At the a mean-field microkinetic model on rev-vdW-DF2 (worse than guessing on published processes) level, thermal PtSi ALD on PtSi(011) (Si termination, b < a < c) with PtCl2(CO)2 precursor followed by SiH3CH3 co-reactant (doses: 10 Pa for 2 s then 100 Pa for 10 s, with 5 s purges) (remark: this model missed its lab check; growth from the precursor alone may be false; the model has no sink for the precursor's carbon, so any that stays limits growth; some by-products' volatility is assumed; saturation is unsure, as dense layers rebuild the surface; self-limited growth; the amount may depend on the film's assumed reach) shows a net Pt deposition per ALD cycle at 400 °C of 16 atoms/nm² and a net Si deposition per ALD cycle at 400 °C of 16 atoms/nm².